Computed values

## amorphous indium zinc oxide with an atomic In:Zn ratio of 1:3, O atom (neighbours Zn at 1.92 Å (which has 4 O), Zn at 1.93 Å (4 O), Zn at 1.96 Å (4 O), Zn at 2.02 Å (5 O)), quenched structure 1, no defects, broadening of 1 eV, energy axis shifted so the ZnO peak matches experiment
r2SCAN with half a core hole results
remark: not checked against measurements; a learned potential made the glass
maximum cross-section σ$_{max}$ of the 1st of 4 O K-edge absorption peaks: 0.84 Mb
O K-edge absorption cross section at the 2nd of 4 peaks: 1.07 Mb
oxygen K-edge X-ray absorption cross section at peak 3 of 4: 0.89 Mb
O K-edge XAS peak cross-section (peak 4 of 4): 0.85 Mb

## a-InGaZnO$_4$ at a low density of 5.53 g/cm³, O atom (neighbours Ga at 1.84 Å (which has 4 O), In at 2.16 Å (6 O), Zn at 2.19 Å (5 O), In at 2.32 Å (6 O)), quenched structure 2, no defects, broadening of 1 eV, energy axis shifted so the ZnO peak matches experiment
LAK with a full core hole on r2SCAN geometries results
remark: not checked against measurements; a learned potential made the glass
maximum cross-section σ$_{max}$ of the 1st of 2 O K-edge absorption peaks: 0.94 Mb
O K-edge absorption cross section at the 2nd of 2 peaks: 0.94 Mb

## amorphous In-Ga-Zn oxide (In:Ga:Zn = 4:1:1), O atom (neighbours In at 2.03 Å (which has 5 O), In at 2.09 Å (5 O), In at 2.19 Å (6 O); 2.68 Å from the defect) at an O vacancy (charge +2; the missing O was bonded to 3 In and 1 Ga; nearest metals Ga at 2.1 Å, In at 2.5 Å, In at 2.5 Å, In at 2.6 Å and Zn at 2.8 Å), 1 eV broadening, energy scale calibrated to ZnO's measured peak
r2SCAN with half a core hole results
remark: not checked against measurements; a learned potential made the glass
maximum cross-section σ$_{max}$ of the 1st of 2 O K-edge absorption peaks: 0.73 Mb
O K-edge absorption cross section at the 2nd of 2 peaks: 1.03 Mb

## amorphous In-Ga-Zn oxide (In:Ga:Zn = 1:2:1), O atom (neighbours Ga at 1.89 Å (which has 4 O), In at 2.22 Å (5 O), In at 2.23 Å (5 O), In at 2.44 Å (6 O); 1.75 Å from the defect) at an O vacancy (charge +2; the missing O was bonded to 2 In and 1 Ga; nearest metals Ga at 2.0 Å, In at 2.0 Å, In at 2.9 Å, In at 3.4 Å and Ga at 3.5 Å), 1 eV broadening, energy scale calibrated to ZnO's measured peak
LAK with a full core hole on r2SCAN geometries results
remark: not checked against measurements; a learned potential made the glass; includes a lasting rearrangement of the glass
maximum cross-section σ$_{max}$ of the 1st of 3 O K-edge absorption peaks: 1.35 Mb
O K-edge absorption cross section at the 2nd of 3 peaks: 0.58 Mb
oxygen K-edge X-ray absorption cross section at peak 3 of 3: 0.50 Mb

## In-Ga-Zn oxide (amorphous, 5:1:3 metal atomic ratio), O atom (neighbours Zn at 1.96 Å (which has 4 O), In at 2.17 Å (6 O), In at 2.26 Å (6 O), In at 2.28 Å (6 O)), quenched structure 1, no defects, broadening of 1 eV, energy axis shifted so the ZnO peak matches experiment
r2SCAN with a full core hole results
remark: not checked against measurements; a learned potential made the glass
maximum cross-section σ$_{max}$ of the 1st of 3 O K-edge absorption peaks: 1.37 Mb
O K-edge absorption cross section at the 2nd of 3 peaks: 0.66 Mb
oxygen K-edge X-ray absorption cross section at peak 3 of 3: 0.56 Mb

## amorphous In-Ga-Zn oxide (In:Ga:Zn = 10:1:1), O atom (neighbours Ga at 1.87 Å (which has 4 O), In at 2.11 Å (5 O), In at 2.22 Å (5 O)), defect-free, quenched sample 1, 1 eV broadening, energy scale calibrated to ZnO's measured peak
r2SCAN with a full core hole results
remark: not checked against measurements; a learned potential made the glass
maximum cross-section σ$_{max}$ of the 1st of 2 O K-edge absorption peaks: 1.05 Mb
O K-edge absorption cross section at the 2nd of 2 peaks: 0.49 Mb

## In-Ga-Zn oxide (amorphous, 1:1:4 metal atomic ratio), O atom (neighbours Ga at 1.82 Å (which has 4 O), Zn at 1.88 Å (4 O), In at 2.21 Å (6 O)), quenched structure 2, no defects, broadening of 1 eV, energy axis shifted so the ZnO peak matches experiment
r2SCAN with half a core hole results
remark: not checked against measurements; a learned potential made the glass
maximum cross-section σ$_{max}$ of the 1st of 3 O K-edge absorption peaks: 1.11 Mb
O K-edge absorption cross section at the 2nd of 3 peaks: 1.21 Mb
oxygen K-edge X-ray absorption cross section at peak 3 of 3: 0.50 Mb

## In-Ga-Zn oxide (amorphous, 3:1:1 metal atomic ratio), O atom (neighbours Zn at 1.99 Å (which has 4 O), In at 2.07 Å (5 O), In at 2.09 Å (5 O)), quenched structure 2, no defects, broadening of 1 eV, energy axis shifted so the ZnO peak matches experiment
r2SCAN with half a core hole results
remark: not checked against measurements; a learned potential made the glass
maximum cross-section σ$_{max}$ of the 1st of 3 O K-edge absorption peaks: 0.93 Mb
O K-edge absorption cross section at the 2nd of 3 peaks: 0.93 Mb
oxygen K-edge X-ray absorption cross section at peak 3 of 3: 0.73 Mb

## amorphous In-Ga oxide (In:Ga = 3:1), O atom (neighbours In at 2.11 Å (which has 4 O), In at 2.19 Å (6 O), In at 2.27 Å (6 O), In at 2.45 Å (5 O); 2.59 Å from the defect) at an O vacancy (charge +2; the missing O was bonded to 3 In; nearest metals In at 2.3 Å, In at 2.5 Å, In at 2.6 Å, In at 2.6 Å and Ga at 3.5 Å), 1 eV broadening, energy scale calibrated to ZnO's measured peak
r2SCAN with half a core hole results
remark: not checked against measurements; a learned potential made the glass
maximum cross-section σ$_{max}$ of the 1st of 4 O K-edge absorption peaks: 1.07 Mb
O K-edge absorption cross section at the 2nd of 4 peaks: 0.81 Mb
oxygen K-edge X-ray absorption cross section at peak 3 of 4: 0.79 Mb
O K-edge XAS peak cross-section (peak 4 of 4): 0.35 Mb

## amorphous In-Ga-Zn oxide (In:Ga:Zn = 1:3:2), O atom (neighbours Ga at 1.84 Å (which has 4 O), In at 2.09 Å (5 O), In at 2.16 Å (6 O)), defect-free, quenched sample 3, 1 eV broadening, energy scale calibrated to ZnO's measured peak
r2SCAN with half a core hole results
remark: not checked against measurements; a learned potential made the glass
maximum cross-section σ$_{max}$ of the 1st of 3 O K-edge absorption peaks: 0.72 Mb
O K-edge absorption cross section at the 2nd of 3 peaks: 0.80 Mb
oxygen K-edge X-ray absorption cross section at peak 3 of 3: 1.05 Mb

## In-Ga-Zn oxide (amorphous, 2:1:1 metal atomic ratio), O atom (neighbours Ga at 1.83 Å (which has 4 O), Zn at 1.94 Å (4 O), In at 2.10 Å (5 O); 3.05 Å from the defect) at an O vacancy (charge +2; the missing O was bonded to 1 In, 2 Ga and 1 Zn; nearest metals Ga at 2.1 Å, Ga at 2.2 Å, In at 2.7 Å, Ga at 3.0 Å and Zn at 3.1 Å), broadening of 1 eV, energy axis shifted so the ZnO peak matches experiment
r2SCAN with half a core hole results
remark: not checked against measurements; a learned potential made the glass; includes a lasting rearrangement of the glass
maximum cross-section σ$_{max}$ of the 1st of 4 O K-edge absorption peaks: 0.92 Mb
O K-edge absorption cross section at the 2nd of 4 peaks: 0.90 Mb
oxygen K-edge X-ray absorption cross section at peak 3 of 4: 1.16 Mb
O K-edge XAS peak cross-section (peak 4 of 4): 0.44 Mb

## In$_2$O$_3$ with an amorphous structure, O atom (neighbours In at 2.06 Å (which has 6 O), In at 2.06 Å (6 O), In at 2.10 Å (6 O)), quenched structure 3, no defects, broadening of 1 eV, energy axis shifted so the ZnO peak matches experiment
LAK with a full core hole on r2SCAN geometries results
remark: not checked against measurements; a learned potential made the glass
maximum cross-section σ$_{max}$ of the 1st of 2 O K-edge absorption peaks: 0.83 Mb
O K-edge absorption cross section at the 2nd of 2 peaks: 0.74 Mb

## In-Ga-Zn oxide (amorphous, 2:1:2 metal atomic ratio), mean spectrum of 32 random O atoms, free of defects, 1 eV spectral broadening, measured ZnO peak used as the energy calibration standard
LAK with a full core hole on r2SCAN geometries results
remark: not checked against measurements; a learned potential made the glass
absorption cross-section at the only O K-edge peak: 0.93 Mb

## amorphous Ga2O3, O atom (neighbours Ga at 1.87 Å (which has 4 O), Ga at 1.89 Å (4 O), Ga at 1.90 Å (5 O); 2.65 Å from the defect) at an O vacancy (charge 0; the missing O was bonded to 3 Ga; nearest metals Ga at 1.5 Å, Ga at 1.6 Å, Ga at 2.5 Å, Ga at 3.3 Å and Ga at 3.3 Å), 1 eV broadening, energy scale calibrated to ZnO's measured peak
r2SCAN with half a core hole results
remark: not checked against measurements; a learned potential made the glass
maximum cross-section σ$_{max}$ of the 1st of 3 O K-edge absorption peaks: 1.49 Mb
O K-edge absorption cross section at the 2nd of 3 peaks: 0.84 Mb
oxygen K-edge X-ray absorption cross section at peak 3 of 3: 0.90 Mb

## amorphous In-Ga-Zn oxide (In:Ga:Zn = 5:1:6), O atom (neighbours Zn at 1.96 Å (which has 3 O), Zn at 1.97 Å (4 O), In at 2.11 Å (5 O), In at 2.16 Å (5 O); 2.71 Å from the defect) at an O vacancy (charge 0; the missing O was bonded to 2 In and 2 Zn; nearest metals Zn at 1.7 Å, In at 1.8 Å, In at 2.0 Å, Zn at 2.4 Å and Zn at 3.1 Å), 1 eV broadening, energy scale calibrated to ZnO's measured peak
r2SCAN with a full core hole results
remark: not checked against measurements; a learned potential made the glass
maximum cross-section σ$_{max}$ of the 1st of 4 O K-edge absorption peaks: 1.08 Mb
O K-edge absorption cross section at the 2nd of 4 peaks: 0.96 Mb
oxygen K-edge X-ray absorption cross section at peak 3 of 4: 0.49 Mb
O K-edge XAS peak cross-section (peak 4 of 4): 0.38 Mb

## amorphous In-Ga-Zn oxide (In:Ga:Zn = 3:1:2), O atom (neighbours Ga at 1.83 Å (which has 4 O), Ga at 2.02 Å (4 O), Zn at 2.12 Å (4 O), In at 2.14 Å (5 O); 1.69 Å from the defect) at an O vacancy (charge +2; the missing O was bonded to 1 In, 1 Ga and 2 Zn; nearest metals Ga at 1.9 Å, In at 2.4 Å, Zn at 2.4 Å, Zn at 2.9 Å and Zn at 3.0 Å), 1 eV broadening, energy scale calibrated to ZnO's measured peak
r2SCAN with half a core hole results
remark: not checked against measurements; a learned potential made the glass; includes a lasting rearrangement of the glass
maximum cross-section σ$_{max}$ of the 1st of 3 O K-edge absorption peaks: 1.28 Mb
O K-edge absorption cross section at the 2nd of 3 peaks: 1.01 Mb
oxygen K-edge X-ray absorption cross section at peak 3 of 3: 0.45 Mb

## amorphous indium zinc oxide with an atomic In:Zn ratio of 1:1, mean spectrum of 8 random O atoms, quenched structure 1, no defects, broadening of 1 eV, energy axis shifted so the ZnO peak matches experiment
LAK with a full core hole on r2SCAN geometries results
remark: not checked against measurements; a learned potential made the glass
maximum cross-section σ$_{max}$ of the 1st of 2 O K-edge absorption peaks: 0.84 Mb
O K-edge absorption cross section at the 2nd of 2 peaks: 0.70 Mb

## In-Ga-Zn oxide (amorphous, 4:2:3 metal atomic ratio), O atom (neighbours Zn at 2.04 Å (which has 4 O), In at 2.16 Å (5 O), In at 2.25 Å (5 O), In at 2.27 Å (6 O); 2.88 Å from the defect) at an O vacancy (charge 0; the missing O was bonded to 2 In and 2 Ga; nearest metals Ga at 1.5 Å, Ga at 1.9 Å, In at 2.4 Å, In at 2.5 Å and Zn at 3.5 Å), broadening of 1 eV, energy axis shifted so the ZnO peak matches experiment
LAK with a full core hole on r2SCAN geometries results
remark: not checked against measurements; a learned potential made the glass; it may ionize in a larger cell
maximum cross-section σ$_{max}$ of the 1st of 2 O K-edge absorption peaks: 1.20 Mb
O K-edge absorption cross section at the 2nd of 2 peaks: 0.61 Mb

## amorphous indium gallium oxide with an atomic In:Ga ratio of 1:1, O atom (of a hydroxyl; neighbours Ga at 2.04 Å (which has 5 O), In at 2.09 Å (6 O); H at 0.982 Å; 0.98 Å from the defect) at interstitial H (charge +1; as a hydroxyl; nearest metals In at 2.7 Å, Ga at 2.7 Å, In at 2.7 Å, Ga at 2.8 Å and In at 2.9 Å), broadening of 1 eV, energy axis shifted so the ZnO peak matches experiment
r2SCAN with a full core hole results
remark: not checked against measurements; a learned potential made the glass; includes a lasting rearrangement of the glass
maximum cross-section σ$_{max}$ of the 1st of 3 O K-edge absorption peaks: 0.45 Mb
O K-edge absorption cross section at the 2nd of 3 peaks: 0.98 Mb
oxygen K-edge X-ray absorption cross section at peak 3 of 3: 1.29 Mb

## In-Ga-Zn oxide (amorphous, 1:1:2 metal atomic ratio), O atom (neighbours Ga at 1.86 Å (which has 4 O), In at 2.08 Å (5 O), In at 2.09 Å (5 O)), quenched structure 3, no defects, broadening of 1 eV, energy axis shifted so the ZnO peak matches experiment
r2SCAN with a full core hole results
remark: not checked against measurements; a learned potential made the glass
maximum cross-section σ$_{max}$ of the 1st of 2 O K-edge absorption peaks: 1.21 Mb
O K-edge absorption cross section at the 2nd of 2 peaks: 0.94 Mb

## In-Ga-Zn oxide (amorphous, 1:3:6 metal atomic ratio), O atom (neighbours Ga at 1.83 Å (which has 4 O), Zn at 1.89 Å (4 O), Zn at 1.95 Å (4 O)), quenched structure 2, no defects, broadening of 1 eV, energy axis shifted so the ZnO peak matches experiment
r2SCAN with half a core hole results
remark: not checked against measurements; a learned potential made the glass
maximum cross-section σ$_{max}$ of the 1st of 3 O K-edge absorption peaks: 0.99 Mb
O K-edge absorption cross section at the 2nd of 3 peaks: 1.22 Mb
oxygen K-edge X-ray absorption cross section at peak 3 of 3: 0.53 Mb